Calculated properties

LDA predicts that SnTiF6 [Fm-3m] has a V/N of 18.6 Å3/atom. PET-OMat-S+D3(BJ) (machine-learned potential) gives Rb2CaMgAs2 [P-4m2] a V/N of 30.7 Å3/atom. PBEsol predicts that Mg2ZnO3 [I4/mmm] (biaxially strained by -0.5% in the (100) plane) (remark: without LO-TO splitting) has a maximum zone-center phonon frequency (no LO-TO splitting) of 564 cm^-1. r2SCAN+D4 predicts that ordered GaSe0.5S0.5 [R3m] (biaxially strained by -1% in the (0001) plane) has a hole effective mass (harmonic mean over directions) of 0.428 m0, a strain-induced change in total energy of 2.171 meV/atom and an average in-plane stress (tensile positive) of -1.452 GPa. r2SCAN predicts that V4C2SnGe [P-6m2] has a G_VRH of 91.21 GPa, an aggregate Young's modulus Y (VRH) of 232.7 GPa, a c11 of 268.6 GPa, a c12 of 101.0 GPa, a c13 of 133.7 GPa and a c33 of 285.5 GPa. MACE-MPA-0 (machine-learned potential) predicts that Mn3FeRu12 [Im-3m] has a G_VRH of 150.6 GPa, an aggregate Young's modulus Y (VRH) of 377.5 GPa, a c11 of 400.2 GPa, a c12 of 182.7 GPa, a c44 of 187.3 GPa and a Poisson's ratio (Hill) of 0.253. r2SCAN gives RuPd2NiSi4 [Pm] a mean bond length between the Ru site and its 6 nearest neighbours of 2.464 Å. SevenNet-l3i5 (machine-learned potential) predicts that Mn4N3 [I4/mmm] has a formation enthalpy of -0.31 eV per atom. EAM (force field) gives FeNi2Au [R-3m] (biaxially strained by +0.75% in the (0001) plane) a strain-induced change in total energy of 0.931 meV/atom and an average in-plane stress (tensile positive) of 1.515 GPa. PBEsol gives Ge3Si2C [P3m1] (biaxially strained by -1% in the (10-10) plane) a density of electronic states g(E) within roughly 0.4 eV on either side of the Fermi level of 0.152 states/eV per atom, a strain-induced change in total energy of 2.355 meV/atom and an average in-plane stress (tensile positive) of -2.081 GPa. LDA gives C6Br6 [P21/c] (on the lattice of C6Cl6) a calculated Eg (direct) of 2.541 eV. PBEsol gives Zn8S3O2SeTe2 [Pmm2] a formation enthalpy of -0.70 eV per atom. LDA gives Ta3Pt3Cu4 [P3m1] (with the lattice vectors of Ta3Co3Cu4) a density of electronic states g(E) within roughly 0.2 eV on either side of the Fermi level of 0.557 states/eV per atom. HSE06 gives GaCoF6 [R-3] (at 10 GPa) a magnetic moment per atom of 0.50 μB/atom. HSE06 gives marcasite FeS2 (+2.4% strain applied along the [010] axis) a calculated Eg (direct) of 2.907 eV. PBEsol predicts that Sn5Se5S [Cm] has a density of electronic states g(E) within roughly 0.4 eV on either side of the Fermi level of 0.394 states/eV per atom. PBEsol predicts that Ga2In4P5As [P3m1] has a V/N of 24.1 Å3/atom. SOGGA11 gives Pd3Si4 [C2/m] (biaxially strained by +2% in the (100) plane) (remark: doubtful: the average over energy may be far from the value at the Fermi level itself, and can even change the other way) a density of electronic states g(E) within roughly 0.2 eV on either side of the Fermi level of 0.356 states/eV per atom. r2SCAN predicts that DyIrAl2 [Cmcm] (remark: not the ground state) has a density of electronic states g(E) within roughly 0.2 eV on either side of the Fermi level of 0.995 states/eV per atom, a degree of spin polarisation around EF of -43.70 % and a highest spin moment of any atom of 4.801 μB. PBEsol gives SrSbS4 [P-1] a V/N of 24.7 Å3/atom. r2SCAN+D3(BJ) predicts that TiMoS4 [P-6m2] has a V/N of 18.4 Å3/atom. PBEsol predicts that YCrO3 [Pnma] (+0.8% uniaxial strain along [100]) (remark: not the ground state) has a magnetic moment per atom of 0.60 μB/atom. GLLB-SC gives SnGe3Se3Te [Pm] (sheared by +2.25% between the [010] and [100] axes) an electron effective mass of 0.25 m0. PET-OMat-S (machine-learned potential) gives Y3Ag4Al2 [C2/m] a minimum optical phonon frequency ω_min at the Γ point (imaginary modes negative) of 33.81 cm^-1.